First-principles data

Formula; Space group; System; Functional; Remark; Result
H/GaN(000-1); -; reaction GaH(g) + H* → GaH2* (insertion in a surface bond) at a surface N atom, θ_H = 0.75 ML, cell area 1.05 nm²; r²SCAN+rVV10; -; "ZPE contribution to the surface reaction barrier E_a, referenced to the adsorbed reactant -0.16 eV; ΔZPE of the transition state relative to the separated reactants -0.10 eV; ZPE correction to the adsorption energy of the unreacted adsorbed state 0.06 eV; zero-point energy correction to the reaction energy from the separated reactants to the product 0.00 eV"
Al3Sc; Pm-3m; He bound to the Sc vacancy, 12-fold Al-coordinated He, E_f(V_Sc) included, relative to He(g) and removed Sc in its elemental phase; r²SCAN+rVV10 on rescaled r²SCAN geometries; not checked against measurements; "solution energy E_sol excluding zero-point energy 3.29 eV; dissolution energy with r2SCAN zero-point correction 3.36 eV"
amorphous phase of Al2SiO5; -; one He atom, guest in the most stable position of one cell, its centre 2.62 Å from the nearest atom of the empty glass, nearest guest–host pair He–O at 2.64 Å; PBE0-D3(BJ) on r²SCAN+rVV10 geometries; "not checked against measurements; a learned potential made the glass"; E(host + dissolved gas) − E(host) − E(free gas) 0.02 eV
α-quartz SiO2; -; (As_{Si}–As_{Si}) defect complex, charge +1, spin 1/2, about C1 symmetry, nucleus: As with 4 O at 1.68 Å, part of the defect, 3.15 Å from the atom with the most spin; DD-PBE0 on HSE06 geometries; this charge is never the stable one; "⁷⁵As nuclear quadrupole coupling constant -37.1 MHz; net spin within the atom's Voronoi cell -0.001 electrons"
SrTiO3; Pm-3m; cubic perovskite structure, in tension along [110], other stresses relaxed; RPBE; in r2SCAN the structure is unstable, or nearly so, even before it's strained; "true stress in tension at 1% strain 2.48 GPa; true stress in tension at 2.5% strain 6.05 GPa; true stress in tension at 5% strain 11.6 GPa; true stress in tension at 7.5% strain 16.6 GPa; true stress in tension at 10% strain 21.2 GPa; true stress in tension at 12.5% strain 25.3 GPa"
TiCl4 adsorbed at the bare (0001) face of α-Al2O3; -; adsorbed without dissociation, 0.73/nm²; ωB97M-V//r²SCAN+rVV10; "not checked against measurements; partly dissociated, with a bond stretched by over 18%"; adsorption energy E_ads (negative = exothermic) -3.47 eV
Cl-for-Si substitution at the (111) twin boundary of MnP-structure NiSi; -; solute coverage 0.88 atoms/nm²; r²SCAN + Landauer transport; "this method missed its lab check on pure metals' clean boundaries; may not be converged"; "excess specific resistance relative to the clean boundary 0.17 fΩ m²; RA product 1.72 fΩ m²; average reflection probability R 51.4 %; Landauer conductance divided by cross-sectional area 0.2977 ×10¹⁵ S/m²"
clean Si(100)-p(2×2) with buckled dimers; -; "C atom (bonded to H, N and C, and to Si of the surface; one of 2 alike) of intact adsorbed pyrrole, surface coverage 0.85 nm⁻²"; PBEsol ΔSCF on r²SCAN+rVV10 geometries; not checked against measurements; core-level C 1s binding-energy shift (relative to C bonded to H, N and C in gaseous pyrrole) -0.93 eV
gas-phase reaction AsH2(NiPr2) → AsH2 + NiPr2; -; -; a collision-limit estimate on PBE0-D3(BJ); not checked against measurements; "log10 of the upper-bound first-order rate constant (s⁻¹) in the high-pressure limit at 200 °C -3.5; log10 of the upper-bound first-order rate constant (s⁻¹) in the high-pressure limit at 300 °C 0.4; log10 of the upper-bound first-order rate constant (s⁻¹) in the high-pressure limit at 400 °C 3.1"
4H-SiC; -; point defect Ni_{Si}, 4H, Si(h) site, charge state -1, 3 unpaired electrons, free-carrier scattering neglected, defect concentration 1×10²⁰ cm⁻³; r²SCAN + T-matrix and Boltzmann transport; "this method missed its lab check on dopants that give free carriers; leaves out scattering by the defect's spin or reorientation"; "mode-averaged phonon scattering rate at 2 THz due solely to defect-induced mass disorder 0.093 ns⁻¹; mode-averaged phonon scattering rate at 3 THz due solely to defect-induced mass disorder 0.55 ns⁻¹; mode-averaged phonon scattering rate at 4 THz due solely to defect-induced mass disorder 2.2 ns⁻¹; mode-averaged phonon scattering rate at 6 THz due solely to defect-induced mass disorder 29 ns⁻¹; mode-averaged phonon scattering rate at 8 THz due solely to defect-induced mass disorder 110 ns⁻¹; mode-averaged phonon scattering rate at 12 THz due solely to defect-induced mass disorder 48 ns⁻¹"
N adatom on Rh(111) precovered with 4.0 NH per nm²; -; 1.01 nm² surface supercell; rev-vdW-DF2; this method missed its lab check on clean surfaces; "formation energy relative to NH3(g) and H2(g) 0.47 eV; ΔE_ads relative to the clean surface (positive = weaker adsorption) 0.12 eV"
amorphous In-Ga oxide (In:Ga = 1:1); -; In atom (bonded to 6 O at 2.10 to 2.48 Å), defect-free, quenched sample 3; r²SCAN with semicore states; "such values missed their lab check, which had only other elements; a learned potential made the glass; the sign means little, as η is near 1"; ¹¹⁵In NQCC (C_Q) -184 MHz
an isolated pair of neutral Tc and Ta atoms; -; lowest electronic state found, head-on collision, by centre-of-mass energy; scalar-relativistic LDA; "not checked against measurements; lacks spin-orbit coupling, which matters here"; "distance of closest approach at 1 eV 1.554 Å; distance of closest approach at 3 eV 1.527 Å; distance of closest approach at 10 eV 1.453 Å; distance of closest approach at 30 eV 1.327 Å; distance of closest approach at 100 eV 1.132 Å"
gas-phase reaction MoCl4(PMe3)2 + NH3 → MoCl3(NH2)(PMe3)2 + HCl; -; -; transition-state theory on ωB97M(2)//PBE0-D3(BJ); "not checked against measurements; a lower saddle may have been missed; the barrier from the reactants' complex may be much higher"; "base-10 logarithm of the per-molecule reaction rate in s⁻¹ at 200 °C and p(co-reactant) = 100 Pa -5.4; base-10 logarithm of the per-molecule reaction rate in s⁻¹ at 300 °C and p(co-reactant) = 100 Pa -4.2; base-10 logarithm of the per-molecule reaction rate in s⁻¹ at 400 °C and p(co-reactant) = 100 Pa -3.4"
vapor-phase conversion of Ru(CH2CHCHCH2)(CO)2 into RuH(CH2CHCHCH2)(NH2)(CO)2 via NH3 oxidative addition; -; -; transition-state theory with Eckart tunneling on PBE0-D3(BJ)//ωB97X-D3(BJ); "the same calculation in ωB97M-V missed its lab check on rates; part of the path wasn't followed, so the barrier may be higher; may be far slower at low pressure"; "base-10 logarithm of the limiting high-pressure rate constant k_∞ in cm³ molecule⁻¹ s⁻¹ at 100 °C -27.4; base-10 logarithm of the limiting high-pressure rate constant k_∞ in cm³ molecule⁻¹ s⁻¹ at 200 °C -24.5; base-10 logarithm of the limiting high-pressure rate constant k_∞ in cm³ molecule⁻¹ s⁻¹ at 300 °C -22.6; base-10 logarithm of the limiting high-pressure rate constant k_∞ in cm³ molecule⁻¹ s⁻¹ at 400 °C -21.2"
amorphous InGaZnO4 (cooled at 270 K/ps); -; "O atom (bonded to 2 In, 1 Ga and 1 Zn; 2.69 Å from the defect) at an O vacancy holding one H (charge +1; as H on metal; the missing O was bonded to 2 In and 1 Ga; nearest metals Ga at 1.5 Å, In at 2.2 Å, In at 2.7 Å, Ga at 3.5 Å and Ga at 3.6 Å)"; HSE06 on r²SCAN geometries; "such values missed their lab check; a learned potential made the glass"; ¹⁷O quadrupole coupling constant (C_Q) 4.54 MHz
amorphous In-Ga-Zn oxide (In:Ga:Zn = 5:1:6); -; "Zn atom (bonded to 4 O; 2.29 Å from the defect) at interstitial H (charge -1; as a hydroxyl; nearest metals Zn at 2.3 Å, Zn at 2.4 Å, Zn at 2.8 Å, Zn at 2.8 Å and In at 2.8 Å)"; r²SCAN; "not checked against measurements; a learned potential made the glass; it may ionize in a larger cell; metals trap two of the electrons, and in HSE06 such forms are almost never as stable as charge +1; includes a lasting rearrangement of the glass; without the cell's charged background, about 0.2 eV higher per unit of positive charge; with the core hole its sign may differ"; "initial-state zinc 1s core-electron binding energy minus its mean value in the film without defects 0.09 eV; Zn 1s binding energy shift in the initial-state approximation, relative to the same atom without the defect -0.22 eV"
reaction TaCl5(g) + 4/3 (CH3)2NNH2(g) → TaN(s) + CH3NCH2(g) + 2/3 HCN(g) + 5 HCl(g); -; -; rev-vdW-DF2; this method missed its lab check, putting depositions too far uphill; "reaction energy (electronic) 2.89 eV; reaction Gibbs energy at 200 °C with all gaseous species at partial pressures of 1 bar -0.56 eV; reaction Gibbs energy at 300 °C with all gaseous species at partial pressures of 1 bar -1.15 eV; reaction Gibbs energy at 400 °C with all gaseous species at partial pressures of 1 bar -1.74 eV"
P–V pair (neutral atoms, isolated); -; lowest unrestricted SCF solution located; scalar-relativistic MP2; unlike r2SCAN's; "net unpaired electron count at an internuclear distance of 0.8 Å 0.00; net unpaired electron count at an internuclear distance of 0.9 Å 2; net unpaired electron count at an internuclear distance of 1 Å 2; net unpaired electron count at an internuclear distance of 1.4 Å 2; net unpaired electron count at an internuclear distance of 1.8 Å 0.00"
HfO2; Pca21; point defect N_{O}, charge +2, spin 1/2, on the O site with 3 Hf at a mean 2.10 Å, about C1 symmetry, nucleus: Hf with 6 O at 1.99 to 2.28 Å and 1 N at 2.10 Å, 2.1 Å from the atom with the most spin; r²SCAN on HSE06 geometries; the electron may be partly the host's own; net spin within the atom's Voronoi cell 0.000 electrons
In-Ga-Zn oxide (amorphous, 1:4:1 metal atomic ratio); -; In atom (bonded to 5 O at 2.05 to 2.46 Å), quenched sample no. 1, free of defects; HSE06 on r²SCAN geometries; "such values missed their lab check, which had only other elements; a learned potential made the glass"; ¹¹⁵In NQCC (C_Q) 207 MHz
the gas-phase dissociation ReCl → Re + Cl; -; -; B2GP-PLYP-D3(BJ)//ωB97X-D3(BJ); "not checked against measurements; includes a large, rough spin-orbit shift; a ground state's spin is unsure"; BDE at 0 K 3.34 eV
reaction Ni(tmeda)Cl2* → Ni(CH3N(CH3)CH2CHN(CH3)CH3)Cl2* + H* on Al/Ni-terminated NiAl(110); -; tmeda: tetramethylethylenediamine; rev-vdW-DF2; this method puts whole depositions too far uphill; ΔE_r (each adsorbed species calculated separately) -0.48 eV
Hf0.5Zr0.5O2:Sc (Pca2₁, 6.25% cation-site substitution, 1.56% of O sites vacant for charge balance); -; (111) film, -2% epitaxial strain, one Hf15Zr15Sc2O63 SQS supercell; HSE06 on r²SCAN+rVV10 geometries; not checked against measurements; calculated band-gap energy (counting any defect levels) 5.0 eV